Computed values

Crystal  Symmetry  Functional  Energy relative to the C2 structure [meV/atom]
α-cristobalite SiO2  P41212  BKS (force field)  -163.6